Simulation summary

CF2 on Ge(100)(2×1) with a single SH and a single H on each dimer, the SH groups aligned on one side of the row, coverage 0.78 per nm², reacted: CHF2 (with H from the surface, on Ge); HSE06-D3//r2SCAN+rVV10 (remark: not checked against measurements; other products may be lower); reactive adsorption energy E_ads vs. gas-phase adsorbate (more negative = stronger binding): -2.74 eV
XeF2 adsorbed on hydroxylated monoclinic HfO2(001), with 7.6 bridging OH per nm², coverage 0.95 per nm², reacted: split into Xe (unbound) and 2 × F (on Hf), 2 Xe-F bonds opened; rev-vdW-DF2//r2SCAN+rVV10 (remark: not checked against measurements; other products may be lower); reactive adsorption energy E_ads vs. gas-phase adsorbate (more negative = stronger binding): -1.44 eV